## L21 HfNi2Sn
hybrid DFT (HSE06) results
near-Fermi-level density of states (DOS, window half-width ≈ 0.4 eV): 0.313 states/eV per atom

## Ta4ZnC2P [P-6m2], B substituting for C, 1 in 8
DFT (r2SCAN) results
near-Fermi-level density of states (DOS, window half-width ≈ 0.4 eV): 0.278 states/eV per atom

## MgMoIr2 [P4/mmm], Ru substituting for Ir, 1 in 16
r²SCAN+SOC results
near-Fermi-level density of states (DOS, window half-width ≈ 0.4 eV): 0.600 states/eV per atom

## VTaCSi [P-3m1], neutral Ta interstitial, 32-atom cell
DFT-LDA results
near-Fermi-level density of states (DOS, window half-width ≈ 0.4 eV): 0.487 states/eV per atom

## Rh3CuGa4 [C2/m], Co_Rh (12-fold site), 1 in 12
DFT (PBEsol) results
near-Fermi-level density of states (DOS, window half-width ≈ 0.4 eV): 0.342 states/eV per atom

## NbMo2Al8 [C2/m]
MVS results
near-Fermi-level density of states (DOS, window half-width ≈ 0.4 eV): 0.349 states/eV per atom

## HgInCl [I4/mmm]
OFR2 results
near-Fermi-level density of states (DOS, window half-width ≈ 0.4 eV): 0.086 states/eV per atom

## EuZn11 [I41/amd]
DFT (PBEsol) results
near-Fermi-level density of states (DOS, window half-width ≈ 0.4 eV): 0.645 states/eV per atom
degree of spin polarisation around E_F: 70.47 %
G_H: 58.95 GPa
Hill-averaged Young's modulus: 144.7 GPa
C11: 168.4 GPa
C12: 48.73 GPa

## Cu2Al3 [P-3m1], Rh_Al (6-fold site), 1 in 18
DFT (PBEsol) results
near-Fermi-level density of states (DOS, window half-width ≈ 0.4 eV): 0.258 states/eV per atom

## L12 TiPt3, Sc_Pt, 3.7% Sc
DFT (PBEsol) results
near-Fermi-level density of states (DOS, window half-width ≈ 0.4 eV): 0.726 states/eV per atom

## La2Cr2CSi2 [I4/mmm], neutral Cr vacancy, 35-atom cell
hybrid DFT (HSE06) results
near-Fermi-level density of states (DOS, window half-width ≈ 0.4 eV): 0.359 states/eV per atom

## Y5S7 [C2/m], neutral S interstitial, 36-atom cell
HSE12 results
near-Fermi-level density of states (DOS, window half-width ≈ 0.4 eV): 0.081 states/eV per atom